Simulation summary

Formula; Space group; Case; Method; Result
hexagonal MgS; #186; Hg(Mg) center (site 4 of 4), site fraction 1/24; B3LYP; "calculated widest band gap in the vicinity of the Fermi level 4.229 eV; calculated ε(lowest unoccupied) − ε(highest occupied) 4.229 eV"
monoclinic IrBr3; #12; 2D sheet, 2-layer stack; DFT (LDA); valence band maximum below the vacuum level 5.80 eV